Formula & Symmetry & Method & Remark & V/N [A^3/atom] \\
\hline
monoclinic Nb$_3$Zr$_2$SiCN$_3$ & Cm & MACE-MPA-0 (machine-learned potential) & doubtful: it relaxed to a cell whose proportions differ from the given one's by over 8% & 12.8 \\